DFT results

pristine (0001) facet of β-phase Si₃N₄, surface N atom (bonded to 2 Si, and to C of the adsorbate; 0.4 Å below the adsorbate-free surface's top heavy atom) beside intact adsorbed RuCp2, adsorbed at an areal density of 0.67/nm² / PBEsol ΔSCF on r²SCAN+rVV10 geometries (remark: its lab check passed, but had no case like this; the surface is metastable, as it has a lower form; partly dissociated, with a bond stretched by over 18%) / core-level N 1s binding energy (from the vacuum level of the adsorbate-free surface, calibrated to one measured line) 403.29 eV / core-level N 1s binding-energy shift (relative to the substrate's own line) 0.48 eV
reaction MoO₂F(g) → MoO₂(g) + F(g) / CCSD(T)//ωB97X-D3(BJ) (remark: not checked against measurements; some of this molecule's thresholds have a large triples correction) / bond dissociation energy at 0 K 5.91 eV
an adatom of Ni on free-standing monolayer 1T-HfS2 / HSE06 (remark: not checked against measurements) / binding energy of the free neutral atom to the sheet (positive if bound) 2.91 eV
a free-standing (211) film of 5 cation layers cut from antipolar orthorhombic (Pbca) HfO2, indexed on a 10.0 × 5.2 × 5.0 Å cell, with 4 H2O taken up on each face per 89 Å² cell / r²SCAN+rVV10 (remark: not checked against measurements; sensitive to the arrangement of H) / mean cation Bader charge in cation layer 1 (counted from the face with the higher vacuum level) 2.66 e / mean cation Bader charge in cation layer 2 (counted from the face with the higher vacuum level) 2.66 e / mean cation Bader charge in cation layer 3 (counted from the face with the higher vacuum level) 2.66 e / mean cation Bader charge in cation layer 4 (counted from the face with the higher vacuum level) 2.66 e / mean cation Bader charge in cation layer 5 (counted from the face with the higher vacuum level) 2.66 e
BHN(C(CH₃)(NCH₃))(CH₃)* on Ir(111) / rev-vdW-DF2 (remark: some starts fell apart, so it may be short-lived) / longest N-C bond length within the adsorbate 1.52 Å / C-C bond length within the adsorbate 1.52 Å
tetragonal TiAl (#123), one B atom captured by the Al monovacancy / RPBE on rescaled r²SCAN geometries (remark: not checked against measurements; run without spin, though r2SCAN would give the crystal moments) / log10 of the vacancies per host atom needed to trap half of the B (100 °C) -16.5 / log10 of the vacancies per host atom needed to trap half of the B (400 °C) -10.0 / log10 of the vacancies per host atom needed to trap half of the B (800 °C) -7.1
isolated Ru adatom on a pseudomorphic Pd monolayer on Mo(110) / PBEsol (remark: not checked against measurements; the added element's arrangement is assumed) / hopping diffusion barrier in the easiest direction 0.587 eV / barrier for exchange with a surface atom 0.665 eV
the gas-phase dissociation AlCpMe2 → AlMe2 + Cp / PBE0-D3(BJ)//ωB97X-D3(BJ) (remark: not checked against measurements) / bond dissociation energy at 0 K 3.31 eV